Computed values

IrScMnO$_{6}$ in P$\bar{3}$1c, no. 163 / r²SCAN+U (remark: may be too low, without LO-TO splitting) / high-frequency edge of the phonon DOS 624 1/cm
PtZnTeO$_{6}$ in P4$_{2}$nm, no. 102 / DFT-r2SCAN / ε$_{inf}$ 6.36 / ionic permittivity 5.75 / index of refraction 2.52 / n$_{max}$ − n$_{min}$ 0.248 / sub-bandgap reflectance 0.187 / α$_{el}$ 15.1 Å³ per formula unit
CeLa$_{2}$Cs$_{2}$S$_{6}$ in C2/m, no. 12 / r²SCAN+rVV10 / F$_{vib}$(50 K) 27 meV atom⁻¹ / F$_{vib}$(100 K) 21 meV atom⁻¹ / F$_{vib}$(200 K) -2 meV atom⁻¹ / F$_{vib}$(298 K) -36 meV atom⁻¹ / F$_{vib}$(600 K) -184 meV atom⁻¹ / F$_{vib}$(1000 K) -440 meV atom⁻¹
Rh$_{4}$GaLiO$_{8}$ in F$\bar{4}$3m, no. 216, calculated at 300 K / DFT-r2SCAN / 50% thermal conductivity accumulation frequency 75 1/cm / 90% thermal conductivity accumulation frequency 149 1/cm